Simulation summary

Task: estimate the rev-vdW-DF2 result for SiH2I2* ⟶ SiH2I* + I* on a 8.9 nm⁻² Cl-precovered, Si-terminated IrSi(011) surface (b < a < c) (surface cell area 1.57 nm²) (remark: DFT didn't follow the whole path).
Answer: d_TS(I-Si), breaking bond 2.94 Å, magnitude of the imaginary vibrational wavenumber at the saddle point, slab kept rigid 137 cm-1, net Bader charge on the adsorbate in the activated complex 0.31 e and ZPE(TS) − ZPE(reactant state) -0.04 eV